PBEsol+DMFT gives the (1 0 1) face of calcium cobalt antimonide CaCo2Sb2 in I4/mmm, tetragonal (film thickness 11.8 Å) a largest paramagnetic-state d-shell local moment at long times of 1.357 μB, an instantaneous d-shell moment (maximum over sites) of 1.721 μB and a quasiparticle mass enhancement of 3.665. optB86b-vdW predicts that Pd3CuSe6 in R3 has an average DOS within approximately ±0.4 eV of the Fermi level of 0.450 states/eV per atom. HSE03 predicts that Mg3YSc3 in P63/m has a calculated bandgap of 0.00 eV. HSE gives bismuth on the cadmium site (Bi_Cd) in silver cadmium aluminum oxide AgCd2AlO4 in I-42m, tetragonal (1/8 substitution) (remark: doubtful: it includes the strain energy of another functional's geometry) a substitutional energy of 1.16 eV. DD-r2SCANH predicts that bismuth on the hafnium site (Bi_Hf) in tetragonal strontium hafnate (1/8 substitution) has a calculated largest Eg near the Fermi energy of 2.401 eV and a calculated HOMO-LUMO energy gap ΔEHL of 0.000 eV. When undoped SrHfO3 (cubic perovskite, Pm-3m) is measured, the band gap is 6.1 eV. PET-OMat-S (machine-learned potential) predicts that the Nd-Ag-Sn compound NdAgSn in P63mc, hexagonal has a ΔHf of -0.64 eV per atom. r²SCAN gives selenium on the carbon site (Se_C) (site 1 of 2) in ε-Fe2N-type tungsten semicarbide (1/9 substitution) a substitutional energy of 5.01 eV. GGA-PBEsol predicts that the (0 0 1) face of titanium palladium nickel germanide TiPd4Ni3Ge4 in P-42m, tetragonal (film thickness 12.8 Å) has an average nearest-neighbor distance of 2.443 angstrom, a separation of the film's two opposite outermost atomic planes of 10.42 angstrom and a shortest nearest-neighbor distance of 2.350 angstrom.